formula & symmetry & functional & result \\
\hline
As3 Se1 Zr2 & P4mm & r²SCAN & d$_{NN}$(As–As) 2.69 Å; Zr–As nearest-neighbor distance 2.84 Å; Zr–Se nearest-neighbor distance 2.84 Å \\
As2 Ca6 N1 O1 & P4/mmm & r²SCAN & Ca–N nearest-neighbor distance 2.32 Å; Ca–O nearest-neighbor distance 2.35 Å; Ca–As nearest-neighbor distance 3.26 Å \\
Ag6 Ga1 Zn1 & P$\bar{1}$ & r²SCAN & Ag–Zn nearest-neighbor distance 2.68 Å; Ag–Ga nearest-neighbor distance 2.69 Å \\
Tl3RhPa2Se6 & C2/m & r2SCAN+rVV10 & Rh–Se nearest-neighbor distance 2.57 Å; Pa–Se nearest-neighbor distance 2.87 Å; Tl–Se nearest-neighbor distance 2.94 Å; d$_{NN}$(Tl–Tl) 3.39 Å \\
KHg6 & Pnma & r²SCAN & d$_{NN}$(Hg–Hg) 2.94 Å; K–Hg nearest-neighbor distance 3.56 Å \\
K3 Np2 O9 Pa1 & C2 & r2SCAN+U & Np–O nearest-neighbor distance 2.02 Å; Pa–O nearest-neighbor distance 2.12 Å; K–O nearest-neighbor distance 2.93 Å \\
As6 Ba3 Hf1 Th2 & C2/m & r2SCAN+rVV10 & Hf–As nearest-neighbor distance 2.82 Å; Th–As nearest-neighbor distance 2.98 Å; Ba–As nearest-neighbor distance 3.26 Å \\
PdSi3As2 & P1 & r²SCAN & Si–As nearest-neighbor distance 2.34 Å; Pd–Si nearest-neighbor distance 2.36 Å; d$_{NN}$(Si–Si) 2.40 Å \\
Er2 Mo3 Si4 & P2$_1$/c & r²SCAN & d$_{NN}$(Si–Si) 2.50 Å; Mo–Si nearest-neighbor distance 2.52 Å; Er–Si nearest-neighbor distance 2.78 Å \\
body-centered cubic K & - & r²SCAN & d$_{NN}$(K–K) 4.63 Å \\
In1 Na1 Te2 & I4/mcm & r2SCAN+rVV10 & In–Te nearest-neighbor distance 2.82 Å; Na–Te nearest-neighbor distance 3.52 Å \\
Al1 Au3 La2 Zn4 & P$\bar{4}$m2 & r²SCAN & Au–Zn nearest-neighbor distance 2.59 Å; Zn–Al nearest-neighbor distance 2.60 Å; La–Au nearest-neighbor distance 3.28 Å \\
V3OF11 & P1 & r2SCAN+U+rVV10 & V–O nearest-neighbor distance 1.60 Å; V–F nearest-neighbor distance 1.71 Å \\
C$_{24}$H$_{30}$O$_{18}$P$_6$Tb$_2$ & P$\bar{1}$ & r2SCAN+rVV10 & H–O nearest-neighbor distance 0.99 Å; H–C nearest-neighbor distance 1.08 Å; d$_{NN}$(C–C) 1.39 Å; P–O nearest-neighbor distance 1.51 Å; Tb–O nearest-neighbor distance 2.21 Å \\
SrLaAgIn & F-43m & r²SCAN & La–Ag nearest-neighbor distance 3.41 Å; Sr–Ag nearest-neighbor distance 3.41 Å; Sr–In nearest-neighbor distance 3.41 Å \\
Br4 Ge1 K1 Rb1 & I4mm & r2SCAN+rVV10 & Ge–Br nearest-neighbor distance 2.70 Å; K–Br nearest-neighbor distance 3.24 Å; Rb–Br nearest-neighbor distance 3.32 Å \\